Simulation summary

r²SCAN run on MnSe2O5 (C2/c) finished: largest spin moment on one atom = 4.387 μB
GGA-PBEsol run on CsKMnCl4Br2 (I-4m2) finished: largest spin moment on one atom = 2.878 μB, magnetocrystalline anisotropy (positive for an easy axis) = -0.054 meV/atom, magnetocrystalline anisotropy per volume (positive for an easy axis) = -0.306 MJ/m³, orbital moment of the most magnetic element = -0.005 μB, energy of mixing from K2MnCl4Br2 and Cs2MnCl4Br2 in the I4/mmm structure = 6.032 meV/atom
r²SCAN run on HMnCl3 (P-1), freestanding sheet, 2L (remark: not the ground state) finished: largest spin moment on one atom = 4.545 μB
HSE run on NiAgCu2 (R3m) (remark: doubtful) finished: largest spin moment on one atom = 1.095 μB